Calculated properties

When a phosphorus interstitial defect in 4H-silicon carbide is calculated with DD-RSH-CAM (remark: the guest may have taken a host atom's site), the nearest-neighbour distance dNN of P (neighbour: C), charge +5 is 1.75 Å.